bilayer of PtSSe (Se-Pt-S from the bottom) on PtSSe (S-Pt-Se from the bottom) in AbC BcA stacking, stacking sequence read from the bottom up, capital letters denote anions / rev-vdW-DF2 (remark: not checked against measurements) / interlayer shear frequency ω_S in the rigid-layer model: 13.1 cm^-1 / ω_LBM (rigid layers): 27.2 cm^-1
antiparallel bilayer of CdI2-type ZnBr2 on GaSe in AbbA CbA stacking, stacking order: bottom → top, anions: uppercase, in-plane lattices: strained to match / r2SCAN+rVV10 (remark: not checked against measurements; rough, as the fitted sliding curve is poor) / interlayer shear frequency ω_S in the rigid-layer model: 13.1 cm^-1